Computed values

[r²SCAN] Zn2HfO4 (space group C2/m): density = 7.59 g/cm³, energy above competing phases = 42 meV/atom, cohesive energy = 5.48 eV/atom